We ran r2SCAN on AuInSe2 in I-42m and found that its computed direct band gap is 2.10 eV.